Computed values

formula, space group, case, lab value, theory, remark, result
tetragonal Zn2Zr7HfMg2, I4mm, -, -, r²SCAN+SOC, -, electronic density of states near the Fermi level (within about 0.4 eV) 0.802 states/eV per atom
trigonal SbGa3N3As, P3m1, -, -, PBEsol, without LO-TO splitting, ω_max(Γ) 655 1/cm
tetragonal SrPt2SiAl, I-4m2, -, -, LAK, -, V/N 19.9 Å^3/atom
Nb5Zn, Cmmm, -, -, HSE06, -, V/N 17.3 Å^3/atom
tetragonal Mo2W2Ta, I4/mmm, -, -, PBEsol, -, wavenumber of the lowest-lying optical phonon at the Brillouin zone centre (negative if imaginary) 111.2 1/cm; phonon contribution to the basal-plane electrical resistivity at 300 K 4.272 μΩ-cm; phonon resistivity ρph parallel to c at T = 300 K 5.309 μΩ-cm; λep 0.176; electron mean free path λ (300 K) 25.63 nm
orthorhombic GeS2, Ibam, -, GeS2 (phase not stated): formation enthalpy -125.4 kJ/mol (298 K), PBEsol, -, ΔHf -0.32 eV atom⁻¹
rhombohedral SnAu5, R32, "uniaxial [0001] strain of +1.5%, laterally clamped", -, r2SCAN, -, electronic density of states near the Fermi level (within about 0.2 eV) 0.265 states/eV per atom
cubic Ir7Ni, Fm-3m, -, -, r2SCAN, -, volumetric mass density 20.97 g cm⁻³; average nearest-neighbor distance ⟨dNN⟩ 2.699 Å; lattice constant a 7.633 Å; average Ni-site bond length (12 nearest neighbors) 2.699 Å